r2SCAN run on Ag2InGa2 [P63/mmc] finished: real part of the dielectric constant at a wavelength of 633 nm = -25, ε_2 at 633 nm = 32
r2SCAN run on MgNiPt2 [No. 139] finished: real part of the dielectric constant at a wavelength of 633 nm = -5.5, ε_2 at 633 nm = 22
r2SCAN + SOC run on C5H9N3 [No. 14] finished: valence-band spin-splitting energy = 0.00 meV, α (VB spin splitting) = 0.00 eV Å, CB spin splitting = 0.00 meV, spin-splitting parameter α of the conduction band = 0.00 eV Å
r2SCAN+rVV10 shifted to the HSE06 gap run on AcTeF [No. 194] finished: refractive index perpendicular to the c axis at 589 nm = 2.62, RI at 589 nm (along c) = 2.75